Simulation summary

HSE06 predicts that the Mg_Y defect in bixbyite Y2O3 (24d Wyckoff site with 6 oxygen neighbors, average site–O distance 2.28 Å) (remark: a charge may not be stable; the host's gap may be too narrow; not checked against measurements) has a triple donor level (2+/3+) above Ev of 0.06 eV and a triple donor level (2+/3+) below Ec of 5.59 eV.
r2SCAN predicts that a vacancy of O in β-Ga2O3 (C2/m) (on the O site with 3 Ga neighbours at a mean 1.91 Å, net spin 0 μB at charge +2 and 1 μB at charge +1, in a metastable form at charge +2) (remark: one charge is never the lowest (negative U); this method missed its lab check) has a double donor level (1+/2+) above Ev of 2.16 eV and a double donor level (1+/2+) below Ec of 0.86 eV.
HSE06 gives F_ad on free-standing ML 2H-MoTe2 (remark: such values missed their lab check) a donor level (0/1+) above Ev of 0.50 eV, a donor level (0/1+) below Ec of 1.07 eV, a (+1/0) charge transition level relative to the vacuum level of -4.72 eV, an acceptor level (1-/0) above Ev of 0.66 eV, an acceptor level (1-/0) below Ec of 0.91 eV and a (0/-1) charge transition level relative to the vacuum level of -4.56 eV.
DD-RSH-CAM gives P on Al's site in ScAl7N8 (Cm) (an ordered alloy, on the 2a site with 4 N neighbours at a mean 1.91 Å) (remark: a charge may not be stable) an acceptor level (1-/0) above Ev of 4.89 eV, an acceptor level (1-/0) below Ec of 1.13 eV, a double acceptor level (2-/1-) above Ev of 5.00 eV, a double acceptor level (2-/1-) below Ec of 1.01 eV, a transition level (4-/2-) above Ev of 5.71 eV and a transition level (4-/2-) below Ec of 0.30 eV.
r²SCAN+rVV10 predicts that Sn-for-Si substitution in a freestanding monolayer of WSi2N4 (remark: such values missed their lab check) has an acceptor level (1-/0) above Ev of 0.55 eV, an acceptor level (1-/0) below Ec of 1.69 eV and a (0/-1) charge transition level relative to the vacuum level of -4.66 eV.
HSE06 gives B_Si-Zn_Si in Si (spin state with total moment 1 μB for defect charge 0 and 0 μB for defect charge -1) (remark: the spin is unsure) an acceptor level (1-/0) above Ev of 0.23 eV and an acceptor level (1-/0) below Ec of 0.91 eV.
rev-vdW-DF2 gives Sn on W's site beside a vacancy of S in free-standing monolayer 2H-WS2 (remark: such values missed their lab check) a double acceptor level (2-/1-) above Ev of 2.01 eV, a double acceptor level (2-/1-) below Ec of -0.14 eV and a (-1/-2) charge transition level relative to the vacuum level of -3.92 eV.
r²SCAN+rVV10 gives substitutional Sb on the Mo site in freestanding 2H-MoSe2 monolayer (remark: such values missed their lab check) a double acceptor level (2-/1-) above Ev of 2.11 eV, a double acceptor level (2-/1-) below Ec of -0.54 eV and a (-1/-2) charge transition level relative to the vacuum level of -3.47 eV.
HSE06 gives the Na_Sn defect in rutile SnO2 (remark: a charge may not be stable; the host's gap may be too narrow) an acceptor level (1-/0) above Ev of 1.37 eV, an acceptor level (1-/0) below Ec of 1.49 eV, a double acceptor level (2-/1-) above Ev of 1.56 eV, a double acceptor level (2-/1-) below Ec of 1.30 eV, a triple acceptor level (3-/2-) above Ev of 1.70 eV and a triple acceptor level (3-/2-) below Ec of 1.16 eV.
r2SCAN gives As_Ga-V_Ga in GaAs (lowest-energy configuration for each charge state) an acceptor level (1-/0) above Ev of 0.17 eV, a linear pressure coefficient of ε(0/-1) − E_VBM of -5 meV/GPa and a pressure derivative of the (0/-1) level depth below the conduction-band minimum of 116 meV/GPa.
HSE06 gives Al on C's site in C (Fd-3m) (net spin 2 μB at charge +1 and 1 μB at charge 0) a donor level (0/1+) above Ev of 0.07 eV and a donor level (0/1+) below Ec of 5.23 eV.
DD-r²SCAN predicts that F_O-H_i in HfO2 (No. 29) (lowest-energy configuration for each charge state) (remark: not checked against measurements) has a transition level (2-/0) above Ev of 5.84 eV, a linear pressure coefficient of ε(0/-2) − E_VBM of 14 meV/GPa and a pressure derivative of the (0/-2) level depth below the conduction-band minimum of -2 meV/GPa.
DD-RSH-CAM predicts that the Ge_C defect in 4H-SiC (No. 186) (at the 2b Wyckoff position with 4 Si nearest neighbours, average distance 1.88 Å) has a donor level (0/1+) above Ev of 0.57 eV and a donor level (0/1+) below Ec of 2.77 eV.
HSE06 gives OH on Se's site in free-standing monolayer 2H-WSe2 (remark: a charge is only barely stable; such values missed their lab check) an acceptor level (1-/0) above Ev of 1.99 eV, an acceptor level (1-/0) below Ec of 0.09 eV and a (0/-1) charge transition level relative to the vacuum level of -3.48 eV.
HSE06 predicts that the Zn_i defect in GeSi3 (No. 115) (ordered alloy) (remark: a charge may not be stable; a lower state may be missing; this method missed its lab check) has a double donor level (1+/2+) above Ev of 0.22 eV and a double donor level (1+/2+) below Ec of 0.70 eV.
r²SCAN+rVV10 + SOC gives O2_S in free-standing monolayer 1T-SnS2 (remark: one charge is never the lowest in HSE06 (negative U); such values missed their lab check) a double donor level (1+/2+) above Ev of 0.20 eV, a double donor level (1+/2+) below Ec of 1.76 eV, a (+2/+1) charge transition level relative to the vacuum level of -6.91 eV, a donor level (0/1+) above Ev of 0.02 eV, a donor level (0/1+) below Ec of 1.94 eV and a (+1/0) charge transition level relative to the vacuum level of -7.09 eV.
r²SCAN with HSE06 band edges + a hydrogenic model with r²SCAN's band mass predicts that the As_Sr defect in cubic perovskite SrTiO3 (remark: the host's gap is unsure) has a donor level (0/1+) above Ev of 3.33 eV and a donor level (0/1+) below Ec of 0.00 eV.
HSE06 gives the Cl_i defect in As2Se3 (No. 12) (remark: a lower state may be missing; not converged with the cell's size; this method missed its lab check) a transition level (1-/1+) above Ev of 0.62 eV and a transition level (1-/1+) below Ec of 0.40 eV.
HSE06 on r²SCAN geometries predicts that nickel interstitial in amorphous CaMgSi2O6 (ensemble mean over amorphous models, lowest-energy site in each) (remark: not checked against measurements; a learned potential made the glass; an electronic state is unsure; inside a band) has a triple donor level (2+/3+) above Ev of -0.52 eV.
r²SCAN+rVV10 + SOC gives C on Se's site in free-standing monolayer SnSe (puckered) (remark: an unsure charge correction; such values missed their lab check) a transition level (0/2+) above Ev of -0.18 eV, a transition level (0/2+) below Ec of 1.48 eV, a (+2/0) charge transition level relative to the vacuum level of -4.83 eV, a transition level (2-/0) above Ev of 0.71 eV, a transition level (2-/0) below Ec of 0.59 eV and a (0/-2) charge transition level relative to the vacuum level of -3.93 eV.
HSE06 predicts that the Cl_i defect in AlAs (remark: a lower state may be missing; this method missed its lab check) has a transition level (1-/1+) above Ev of 1.09 eV and a transition level (1-/1+) below Ec of 1.00 eV.
DD-r²SCAN predicts that the Si_N defect in beta-Si3N4 (No. 176) (lowest-energy configuration for each charge state) (remark: not checked against measurements) has a double donor level (1+/2+) above Ev of 0.76 eV, a linear pressure coefficient of ε(+2/+1) − E_VBM of 5 meV/GPa and a pressure derivative of the (+2/+1) level depth below the conduction-band minimum of 9 meV/GPa.
HSE06 gives V_O-V_O in cubic Sc2O3 (No. 206) (lowest-energy configuration for each charge state) (remark: not checked against measurements) an acceptor level (1-/0) above Ev of 5.27 eV, a linear pressure coefficient of ε(0/-1) − E_VBM of 10 meV/GPa and a pressure derivative of the (0/-1) level depth below the conduction-band minimum of -2 meV/GPa.
DD-r²SCAN predicts that a vanadium-on-indium substitution in bixbyite In2O3 (lowest-energy configuration for each charge state) (remark: not checked against measurements) has a double donor level (1+/2+) above Ev of 1.74 eV, a linear pressure coefficient of ε(+2/+1) − E_VBM of -16 meV/GPa and a pressure derivative of the (+2/+1) level depth below the conduction-band minimum of 51 meV/GPa.